compound, symmetry, system, method, remark, result
AlBN2, P-4m2, -, LDA, doubtful, hole effective mass m_h* harmonically averaged over directions 0.734 mₑ
KLaTi2O6, P4/mmm, -1.6% (001) biaxial strain, AM05, doubtful, hole effective mass m_h* harmonically averaged over directions 1.157 mₑ
YScAlN3, Cm, +1% uniaxial strain along [010], LDA, doubtful: the gap is so narrow that the bands may be inverted, hole effective mass m_h* harmonically averaged over directions 0.420 mₑ
SrPbZr2O6, I-42m, -1.5% (001) biaxial strain, mBJ, doubtful, hole effective mass m_h* harmonically averaged over directions 1.311 mₑ
Mg2Zn3O5, Cm, -, PBE, doubtful, hole effective mass m_h* harmonically averaged over directions 0.763 mₑ
Y3ScO6, R3, +0.5% biaxial strain in the (10-10) plane, LDA, doubtful, hole effective mass m_h* harmonically averaged over directions 2.721 mₑ
CdHg2Zn2S5, Imm2, "+1.5% biaxial strain in the (010) plane, other dimensions held", mBJ, -, hole effective mass m_h* harmonically averaged over directions 0.537 mₑ
MgSnS2, P4/nmm, -, optB88-vdW, -, hole effective mass m_h* harmonically averaged over directions 1.133 mₑ
Cs2NiF6, Fm-3m, -, PBEsol, -, hole effective mass m_h* harmonically averaged over directions 3.863 mₑ
RbOH, Cmcm, +1.5% [010]/[001] shear strain, LDA, -, hole effective mass m_h* harmonically averaged over directions 1.587 mₑ; E_strained − E_unstrained 0.000 meV per atom; τ 0.002 GPa
Ga3Al2Sb5, R3m, -, PBEsol, -, hole effective mass m_h* harmonically averaged over directions 0.065 mₑ
GeSiO4, P2, "ε_[001] = -1.5%, uniaxial", PBEsol, doubtful, hole effective mass m_h* harmonically averaged over directions 4.566 mₑ